{"formula": "clean Ir(111) surface", "case": "surface Ir atom (bonded to 9 Ir, and to 2 C of the adsorbate; 0.2 Å above the adsorbate-free surface's top heavy atom) beside intact adsorbed CpH, coverage 0.98 per nm²", "xc": "PBEsol ΔSCF on r2SCAN+rVV10 geometries", "remark": "its lab check passed, but had no case like this", "Ir 4f7/2 core-level binding energy relative to E_F (calibrated against one experimental peak) [eV]": 60.62, "ΔE_B(Ir 4f7/2) relative to the substrate line [eV]": -0.18}